[optB86b-vdW] 5-layer stack of BN in Ab Bc Ca Ac Cb stacking, sites lettered from the bottom, anions in capitals (remark: not checked against measurements): mean electrostatic potential at layer 2's atoms minus layer 1's (from the bottom) = 163.1 mV, mean electrostatic potential at layer 3's atoms minus layer 2's (from the bottom) = 145.2 mV, mean electrostatic potential at layer 4's atoms minus layer 3's (from the bottom) = 5.8 mV, mean electrostatic potential at layer 5's atoms minus layer 4's (from the bottom) = 114.6 mV
[rev-vdW-DF2] 5-layer stack of WSe2 in AbA BaB CbC BaB AbA stacking, sites lettered from the bottom, anions in capitals (remark: not checked against measurements): mean electrostatic potential at layer 2's atoms minus layer 1's (from the bottom) = 10.8 mV, mean electrostatic potential at layer 3's atoms minus layer 2's (from the bottom) = 51.3 mV, mean electrostatic potential at layer 4's atoms minus layer 3's (from the bottom) = -51.3 mV, mean electrostatic potential at layer 5's atoms minus layer 4's (from the bottom) = -10.8 mV
[rev-vdW-DF2 with spin-orbit coupling] a 5-layer stack of MoS2 in AbA BaB CbC BcB CbC stacking, sites lettered from the bottom, anions in capitals (remark: not checked against measurements): mean electrostatic potential at layer 2's atoms minus layer 1's (from the bottom) = 10.3 mV, mean electrostatic potential at layer 3's atoms minus layer 2's (from the bottom) = 62.0 mV, mean electrostatic potential at layer 4's atoms minus layer 3's (from the bottom) = -0.4 mV, mean electrostatic potential at layer 5's atoms minus layer 4's (from the bottom) = -8.7 mV
[HSE06 on r²SCAN+rVV10 geometries] 5-layer stack of WS2 in AbA BcB CaC AcA BaB stacking, sites lettered from the bottom, anions in capitals (remark: not checked against measurements): mean electrostatic potential at layer 2's atoms minus layer 1's (from the bottom) = -41.9 mV, mean electrostatic potential at layer 3's atoms minus layer 2's (from the bottom) = -49.7 mV, mean electrostatic potential at layer 4's atoms minus layer 3's (from the bottom) = -0.2 mV, mean electrostatic potential at layer 5's atoms minus layer 4's (from the bottom) = 42.1 mV
[DFT (LDA)] 4 ML MoSe2 film with layer sequence (AbA)(BcB)(CaC)(AcA), sites lettered from the bottom, anions in capitals (remark: not checked against measurements): mean electrostatic potential at layer 2's atoms minus layer 1's (from the bottom) = -53.6 mV, mean electrostatic potential at layer 3's atoms minus layer 2's (from the bottom) = -67.5 mV, mean electrostatic potential at layer 4's atoms minus layer 3's (from the bottom) = -16.1 mV
[r²SCAN+rVV10] nanosheet of InSe with 3 quadruple layers arranged as AbbA BccB CaaC, sites lettered from the bottom, anions in capitals (remark: not checked against measurements): mean electrostatic potential at layer 2's atoms minus layer 1's (from the bottom) = 11.8 mV, electron transfer upward from layer 1 to layer 2 = 0.20 ×10¹² cm⁻², mean electrostatic potential at layer 3's atoms minus layer 2's (from the bottom) = -13.7 mV, electron transfer upward from layer 2 to layer 3 = 0.40 ×10¹² cm⁻²
[HSE06 on r²SCAN+rVV10 geometries] 5-layer stack of GaS in AbbA BccB CaaC AbbA BccB stacking, sites lettered from the bottom, anions in capitals (remark: not checked against measurements): mean electrostatic potential at layer 2's atoms minus layer 1's (from the bottom) = 0.2 mV, mean electrostatic potential at layer 3's atoms minus layer 2's (from the bottom) = -6.9 mV, mean electrostatic potential at layer 4's atoms minus layer 3's (from the bottom) = -7.4 mV, mean electrostatic potential at layer 5's atoms minus layer 4's (from the bottom) = -14.0 mV
[rev-vdW-DF2 with spin-orbit coupling] 3-layer stack of H-MoTe2 in AbA BcB CaC stacking, sites lettered from the bottom, anions in capitals (remark: not checked against measurements): mean electrostatic potential at layer 2's atoms minus layer 1's (from the bottom) = -49.7 mV, mean electrostatic potential at layer 3's atoms minus layer 2's (from the bottom) = -65.6 mV
[r²SCAN+rVV10] stack of α-In2Se3 (fourfold side up), α-In2Se3 (fourfold side down) and α-In2Se3 (fourfold side down) (bottom to top) in AcBbA BaAcB AbBcA stacking, sites lettered from the bottom, anions in capitals (remark: not checked against measurements; rough, as the gap is nearly or fully closed): mean electrostatic potential at layer 2's atoms minus layer 1's (from the bottom) = 149.5 mV, electron transfer upward from layer 1 to layer 2 = -2.99 ×10¹² cm⁻², mean electrostatic potential at layer 3's atoms minus layer 2's (from the bottom) = -1020.5 mV, electron transfer upward from layer 2 to layer 3 = -8.42 ×10¹² cm⁻²